Simulation summary

Formula & System & Method & Remark & log10 of the number of reactions per bond per second at 25 °C when equilibrated with the gas at 1 bar \\
\hline
amorphous-phase Al₃O₃N & reaction Al-O + H2O → Al-OH + H-O of one molecule with one Al-O bond, single bond of length 1.85 Å chosen for a low saddle-point energy, nearest neighbours 4 O and 1 N for the attacked Al and 3 Al for the leaving O, angles to the bond at the latter 132° and 139° & transition-state theory on r2SCAN+rVV10 & not checked against measurements; a learned potential made the glass; other bonds change too; may be several orders of magnitude too high; the search is unsure in glasses with a metal; rough, as the saddle's unstable mode wasn't resolved; a higher saddle may lie on the way; no tunnelling or back reaction & 3.8 \\
amorphous hydrogenated silicon with 10 at.% hydrogen content (simulated as H₁₂Si₁₀₈) & reaction Si-H + H2O → Si-OH + H2 of one molecule with one Si-H bond, at one 1.5 Å bond picked for a low transition state, with the attacked Si bonded to H at 1.50, Si at 2.30, Si at 2.32 and Si at 2.32 Å, and the leaving H to 1 Si & transition-state theory on r2SCAN+rVV10 & not checked against measurements; a learned potential made the glass; some cells of the glass have a lower form; may be several orders of magnitude too high; no tunnelling or back reaction & -14.7 \\